crystal	case	method	remark	result
Si(111) surface with each topmost Si atom bonded to one H atom	etch step (*Si)Si(OH)3 + H2O(g) + NH3(g) → *SiH + NH3(g) + Si(OH)4(g) (H2O breaking the last Si-Si back bond, with NH3 as the proton's relay; once the site has reacted with 2 H2O), cell area 1.15 nm²	transition-state theory on r2SCAN+rVV10	this method missed its lab check on barriers; a higher saddle may lie on the way	decadic logarithm of the barrier-crossing rate constant in s⁻¹ from the adsorbed state at 25 °C -4.3; decadic logarithm of the barrier-crossing rate constant in s⁻¹ from the adsorbed state at 250 °C 2.0; decadic logarithm of the barrier-crossing rate constant in s⁻¹ from the adsorbed state at 600 °C 5.4
H-terminated Si(001)-(2×1)	reaction GeCl2(g) + H* → GeHCl2* (insertion in a surface bond) at a surface Ge atom next to Ge, cell area 2.36 nm²	transition-state theory on HSE06-D3(BJ)//r2SCAN+rVV10 with a CCSD(T) cluster correction	not checked against measurements	decadic logarithm of the unimolecular rate constant (s⁻¹) for reaction of the adsorbed complex at 800 °C 6.9; decadic logarithm of the unimolecular rate constant (s⁻¹) for reaction of the adsorbed complex at 1000 °C 7.8
α-cristobalite SiO2(101) with 4.9 single silanols per nm²	etch step (*O)2(*S)SiF + HF(g) + H2O(g) → (*O)2SiF2 + *SH + H2O(g) (HF breaking the Si-S back bond, with H2O as the proton's relay; S in place of one of the site's O neighbours), 1.63 nm² cell	transition-state theory on RPBE//r2SCAN+rVV10	r2SCAN+rVV10 missed its lab check on barriers; the products lie above the transition state	decadic logarithm of the barrier-crossing rate constant in s⁻¹ from the adsorbed state at 25 °C -8.5; decadic logarithm of the barrier-crossing rate constant in s⁻¹ from the adsorbed state at 250 °C 0.3; decadic logarithm of the barrier-crossing rate constant in s⁻¹ from the adsorbed state at 600 °C 4.9